Simulation summary

When ordered Ta0.25Nb0.75Sb in Pmm2, #25 is calculated with MACE-MPA-0 (machine-learned potential) (remark: without LO-TO splitting), the highest Γ-point phonon frequency is 209 1/cm.
When ordered W0.25Mo0.75O3 in Pm, #6 (biaxially strained by -0.5% in the (001) plane) is calculated with rev-vdW-DF2, the electron effective mass is 0.83 m_0.